Calculated properties

K2YNb5O15 (Cmmm)
functional: GW (G₀W₀@r2SCAN)
calculated band gap: 3.20 eV

Hf$_{2}$YLiN$_{4}$ (Cmcm, No. 63)
functional: HSE06
calculated band gap: 1.03 eV

ZrWMoO8 (R3)
functional: HSE06
calculated band gap: 4.39 eV

AgHfSc$_{2}$N (P4/mmm, No. 123)
functional: r2SCAN
calculated band gap: 0.00 eV